Simulation summary

orthorhombic Cu3GeO4 [Pmn2_1], (110)-oriented surface, 8.3-Å-thick slab / HSE12 / magnetization M 0.12 Bohr magnetons per atom
hexagonal Ti4C3S [P6_3/mmc] / DFT-PBEsol / bulk modulus B0 225 GPa
chalcopyrite SnZnP2, Ag(Sn) defect, 1 out of 8 / DFT-PBEsol (remark: doubtful) / substitution energy E_sub 2.11 eV
HfNb2WN4 [P-6m2] / PET-OMat-S (machine-learned potential) / min. optical phonon freq. at Γ (imag. as negative) 87.84 cm-1